Simulation summary

| crystal | symmetry | case | theory | remark | result | measured |
|---|---|---|---|---|---|---|
| Co3Ag3Ga2 | Pmmm | - | RPBE | - | magnetization M 0.52 μB/atom | - |
| tetragonal LaScNb2O8 | I-4 | +3% uniaxial strain along [001] | MACE-MPA-0 (machine-learned potential) | - | E_strain 3.677 meV atom⁻¹; applied uniaxial stress (σ > 0 for tension) 2.999 GPa | - |
| tetragonal ordered Ga0.25In0.25Al0.5N | P4/mmm | at 4 GPa | DFT-PBEsol | doubtful | reciprocal of the direction-averaged inverse hole effective mass 0.480 m_0 | - |
| AlSiGeNbO8 | I-4m2 | - | DFT (LDA) | - | conduction-band effective mass 1.54 m_0 | - |
| GaN | - | - | DFT-PBE | - | unit-cell parameter a 3.219 Å; c 5.244 Å; volumetric mass density 5.909 g/cm^3; mean nearest-neighbour distance 1.968 Å; shortest Ga nearest-neighbor distance 1.968 Å | a = 3.189, c = 5.186 Å (wurtzite, single crystal, 5e+19 carriers per cm³, 298 K, high-pressure grown platelets), density 6.076 g/cm³ (single crystal, 296 K, Archimedes) |
| SnSi2CGe2 | Imm2 | +2.4% biaxial strain in the (100) plane | DFT-PBE | - | maximum distance from Sn to its first-shell neighbors 2.318 Å; perpendicular strain ε⊥ along the (100) normal -0.933 % | - |
| ordered Hg0.5Zn0.5Cl2 | - | atomically thin sheet, +3% uniaxial strain in its plane, at right angles to a shortest lattice vector, other dimensions held | HSE06@PBE | - | theoretical band gap 3.82 eV | - |
| monoclinic YAlN2 | C2/m | - | PET-OMAD-S (machine-learned potential) | - | minimum optical phonon frequency ω_min at the Γ point (imaginary modes negative) 152.2 1/cm | - |